Computed values

1. near-interface Si_Ga in an a-SiO2/a-InGaZnO4 stack, d = 3.0 Å from interface 2 into a-InGaZnO4, local coordination 4 × O: HSE06 (remark: one site in one model) net magnetic moment (spin only) in charge state +1 0.00 μ_B, minimum bond length at the Si atom (Si–O bond), charge state +1 1.635 angstrom, IAO charge on the silicon atom (q = +1) 1.67 e
2. Ga vacancy (V_Ga) near the heterojunction of pseudomorphic Al0.5Ga0.5N with GaN(0001), in Al0.5Ga0.5N, 1.6 Å from interface 1 (GaN (0001), Ga face, against Al0.5Ga0.5N), 4 N first neighbours: HSE06 (remark: one site in one model) net magnetic moment (spin only) in charge state -3 0.00 μ_B, closest N–N distance across the vacancy at charge -3 3.52 angstrom
3. isolated C atom on suspended pristine monolayer h-BN, at its landing site: RPBE-D3(0) on r2SCAN+rVV10 geometries net spin moment 2 μ_B
4. interstitial H near the Al2O3/In-terminated InP(001) interface, 9.1 Å into the InP from interface 1, the upper cation-terminated (001) face of InP against Al2O3, bonded to 1 P at charge +1, bonded to 1 In at charge -1: HSE06 (remark: one site in one model; its depth differs with its charge) net magnetic moment (spin only) in charge state -1 0.00 μ_B, minimum bond length at the H atom (H–In bond), charge state -1 2.002 angstrom, IAO charge on the hydrogen atom (q = -1) -0.26 e